Relaxed structures from a DFT study of amorphous Ru45Si30N25; melt-quenched

They can include metastable forms, forms that only their symmetry keeps from distorting, and reference structures, such as a clean host or a free molecule. Many lattices were held, and may come from another functional. Learned potentials proposed many of the starting structures, and made any amorphous part.

A cell of the glass (35 N, 63 Ru and 42 Si atoms), relaxed in PBEsol with its volume free:
140
Lattice="11.9533 0 0 0 11.9533 0 0 0 11.9533" pbc="T T T"
Ru 7.374 2.178 0.015
N 4.916 4.455 0.026
Ru 3.813 8.733 0.047
Si 6.044 9.26 0.203
Ru 11.316 9.896 0.261
Ru 1 11.931 0.392
Si 8.526 4.346 0.506
N 9.212 9.639 0.517
Si 3.312 11.243 0.518
Si 10.582 0.333 0.772
N 6.442 10.895 0.886
Si 3.634 5.479 1.014
N 10.17 6.981 1.051
Ru 10.892 5.212 1.196
N 8.343 1.078 1.336
N 4.145 2.133 1.285
Si 2.464 2.539 1.263
Ru 9.712 2.517 1.44
N 2.376 4.276 1.355
Si 7.537 6.642 1.438
N 6.9 8.333 1.419
Ru 1.729 9.446 1.436
Ru 6.263 4.655 1.609
Ru 5.007 7.128 1.837
Ru 11.838 7.64 1.896
Si 8.472 9.023 2.03
N 3.649 8.711 2.111
Si 1.108 5.379 2.182
N 3.847 11.642 2.214
Si 11.749 10.647 2.386
N 1.7 1.701 2.596
Si 4.544 1.271 2.731
Si 6.453 10.993 2.659
Ru 11.738 1.326 2.767
Ru 7.666 2.071 2.89
Ru 9.498 7.098 2.936
Ru 2.543 7.173 2.889
Ru 8.574 4.465 3.038
N 8.041 10.393 3.044
Ru 1.884 11.688 3.013
N 6.13 0.673 3.219
Si 3.677 10.105 3.227
N 6.691 3.805 3.305
Ru 11.466 4.255 3.559
Ru 2.844 4.394 3.614
N 5.338 10.099 3.684
Si 9.862 2.582 3.805
Ru 6.822 6.215 3.805
N 4.008 2.409 4.008
Ru 1.041 9.063 4.038
Si 4.378 6.085 4.12
Si 10.541 8.654 4.44
N 10.772 1.157 4.547
Ru 2.087 1.898 4.536
Ru 11.828 6.656 4.519
N 1.662 7.299 4.622
N 6.827 7.987 4.579
Si 8.744 10.672 4.603
Ru 11.209 11.176 4.577
N 7.865 1.643 4.852
Ru 5.423 3.946 4.926
Si 9.362 5.574 4.93
Si 6.359 0.739 5.135
Si 6.044 9.491 5.131
Si 1.283 4.166 5.274
Ru 2.189 11.148 5.469
Ru 8.618 3.309 5.74
Ru 8.328 7.559 5.721
Ru 3.076 7.993 5.675
Ru 11.456 2.542 5.794
Ru 9.323 0.641 5.922
Ru 4.327 1.609 5.905
Ru 5.547 7.192 5.898
N 6.868 3.938 6.07
Ru 3.374 5.218 6.305
N 11.428 5.917 6.272
Si 0.259 9.777 6.276
N 3.206 9.8 6.351
Ru 9.801 9.757 6.512
Ru 7.269 10.93 6.456
Si 1.239 1.058 6.625
N 4.353 3.427 6.619
Ru 11.726 7.583 7.173
Ru 2.454 2.965 7.306
Ru 9.777 5.52 7.337
Si 7.139 6.179 7.382
Ru 4.836 9.83 7.374
Ru 0.595 4.9 7.462
N 8.572 8.584 7.541
Ru 11.49 11.69 7.503
Si 9.892 3.114 7.643
Si 2.167 6.885 7.601
Ru 3.224 0.144 7.76
Si 5.528 0.177 7.768
Ru 7.586 1.271 7.824
Ru 7.347 3.973 8.043
Si 6.91 8.907 8.004
Ru 2.018 9.54 7.963
Ru 4.553 7.077 8.328
Si 9.189 11.596 8.293
Ru 0.081 2.454 8.43
Ru 4.879 2.498 8.358
Si 9.739 7.626 8.407
N 6.709 7.303 8.697
Si 5.205 4.866 8.912
Ru 2.762 4.998 9.132
N 1.852 3.196 9.214
Si 0.955 11.362 9.309
Si 0.336 6.46 9.425
Ru 6.862 10.814 9.401
N 2.372 0.449 9.53
Si 8.907 4.88 9.646
Si 4.126 9.278 9.621
Ru 11.776 8.731 9.726
Si 6.858 2.394 9.757
Ru 9.409 2.356 9.809
N 11.229 1.577 9.923
Ru 11.172 4.457 9.934
Ru 2.452 7.538 9.89
N 8.869 10.716 10.014
N 9.763 7.994 10.084
Si 2.56 2 10.253
Ru 4.131 11.58 10.311
Ru 10.688 11.731 10.281
N 4.273 2.066 10.401
Si 6.811 7.114 10.443
N 7.027 8.97 10.704
Ru 6.712 4.683 10.849
Ru 1.764 9.888 10.845
Si 8.795 9.166 10.859
Ru 4.571 6.3 10.967
Ru 8.963 6.432 11.427
Si 6.083 0.146 11.53
Ru 1.243 5.503 11.492
Ru 11.642 2.245 11.623
Si 0.828 7.824 11.702
N 1.73 1.908 11.793
N 11.743 4.188 11.762
Si 5.091 2.662 11.862
Ru 8.414 11.532 11.903

A cell of the glass (35 N, 63 Ru and 42 Si atoms), relaxed in PBEsol with its volume free:
140
Lattice="12.0274 0 0 0 12.0274 0 0 0 12.0274" pbc="T T T"
N 3.543 10.428 0.012
Ru 8.472 6.063 0.187
Ru 5.045 6.666 0.156
Ru 6.407 3.98 0.396
Si 5.047 9.877 0.607
N 8.688 1.976 0.798
Ru 1.677 6.111 0.834
N 6.36 11.045 0.783
Ru 11.037 5.871 0.871
Si 2.169 9.719 0.857
Ru 9.864 0.409 0.982
N 6.629 5.82 0.978
Si 8.152 8.482 1.136
Ru 10.391 2.869 1.391
Ru 2.084 2.345 1.509
N 2.298 8.036 1.452
Ru 0.18 8.155 1.48
Si 4.195 3.618 1.681
Si 5.038 1.222 1.91
Si 7.505 2.634 2.013
Ru 9.971 9.968 1.972
Ru 0.543 10.923 1.966
Si 0.002 1.21 2.087
Si 0.426 4.185 2.053
Si 3.919 7.712 2.078
N 4.641 9.301 2.165
Si 7.241 11.525 2.318
N 6.711 1.115 2.396
Si 2.425 0.16 2.541
N 8.942 11.57 2.487
Ru 7.656 5.802 2.647
Ru 9.8 7.373 2.664
N 7.711 7.863 2.747
N 4.214 11.944 2.798
N 8.987 3.032 2.908
Ru 9.964 4.817 3.096
Ru 0.09 6.309 3.248
Ru 2.482 4.394 3.276
Ru 5.772 3.91 3.369
Si 4.872 10.444 3.432
Si 11.776 9.253 3.522
N 6.619 10.497 3.541
Ru 10.511 0.059 3.606
Ru 3.797 1.95 3.764
N 3.99 7.39 3.787
Ru 11.824 2.74 3.878
N 6.239 5.66 3.995
Si 7.572 9.088 4.03
N 1.73 5.963 4.292
Si 9.476 2.184 4.367
Ru 1.258 0.406 4.649
Si 5.372 6.915 4.697
Ru 9.75 9.686 4.781
Si 2.001 2.748 4.93
Si 2.942 6.863 5.03
N 4.152 10.18 4.972
Si 8.626 4.912 5.065
N 6.321 8.296 5.151
Si 5.663 2.381 5.348
Ru 10.488 6.266 5.257
Ru 0.664 4.769 5.431
N 9.681 11.625 5.425
Ru 3.983 4.093 5.509
Ru 0.17 8.209 5.557
Si 3.156 11.476 5.707
Ru 6.546 4.929 5.925
Si 11.273 0.356 5.951
N 4.325 6.212 5.978
Si 5.232 9.336 6.044
Ru 8.258 7.573 6.101
Si 0.835 10.434 6.054
Ru 7.988 2.639 6.223
Ru 10.502 3.637 6.159
N 2.137 7.846 6.198
Si 8.601 0.33 6.628
Ru 3.42 1.62 6.56
Ru 0.647 2.397 6.747
N 9.492 9.298 6.68
Ru 6.207 0.508 6.834
N 10.774 1.796 6.829
N 6.114 10.611 6.751
N 2.356 10.521 7.058
Si 10.429 7.785 7.169
N 11.712 11.214 7.208
Ru 7.865 10.163 7.427
Ru 8.723 5.059 7.474
N 4.514 8.716 7.499
Si 2.814 8.913 7.47
Ru 1.97 4.432 7.617
Si 4.047 5.387 7.577
Ru 11.491 5.668 7.628
Si 1.496 6.748 7.555
Ru 5.603 3.12 7.778
N 6.749 4.802 7.954
Si 10.597 10.201 8.101
Si 2.465 0.273 8.259
Ru 9.749 2.519 8.387
Si 8.038 7.437 8.379
Si 7.511 1.581 8.49
Ru 5.248 10.467 8.545
N 2.02 8.042 8.732
Ru 11.942 8.325 8.869
Ru 3.358 2.567 9.126
Ru 0.62 2.303 9.216
Ru 0.215 11.721 9.249
Ru 9.151 11.805 9.207
N 6.543 7.103 9.264
N 3.782 11.591 9.31
Si 11.188 4.203 9.393
Ru 5.468 5.496 9.35
Ru 5.472 0.827 9.501
Ru 7.501 3.815 9.641
Ru 5.057 8.252 9.618
Ru 9.281 9.026 9.666
Si 7.184 10.314 9.729
Ru 9.752 6.408 9.775
Ru 2.933 6.492 9.769
Si 1.735 4.417 9.903
Si 5.338 3.23 10.342
Si 10.601 1.418 10.358
N 8.474 5.215 10.499
Ru 0.24 6.181 10.601
N 1.489 11.48 10.744
N 11.94 8.099 10.805
Ru 8.156 1.651 10.979
Ru 7.151 8.018 11.026
Si 3.259 11.774 10.992
Ru 9.71 3.851 11.137
Si 2.093 2.241 11.153
Ru 0.409 9.881 11.28
Si 10.407 10.951 11.258
Ru 3.485 4.338 11.479
Si 6.296 0.395 11.639
N 5.345 8.512 11.596
Ru 0.333 0.765 11.738
Ru 0.309 3.772 11.728
N 3.193 6.278 11.663
Ru 4.319 1.739 11.822
Ru 8.202 10.453 11.768
Ru 10.237 8.187 11.909
